1. RhCo in I41/amd: PBEsol+DMFT largest lasting moment of a d shell in the paramagnet 0.732 μB, largest instantaneous moment of a d shell 1.654 μB, mass enhancement of the quasiparticles 1.922